First-principles data

PuScF6 (Fm-3m, #225) by r²SCAN+U -> nearest neighbours (Sc–F) 2.02 Å, nearest neighbours (Pu–F) 2.30 Å
IrMg2B6 (Pbam, #55) by DFT (r2SCAN) -> nearest neighbours (B–B) 1.71 Å, nearest neighbours (Ir–B) 2.26 Å, nearest neighbours (Mg–B) 2.44 Å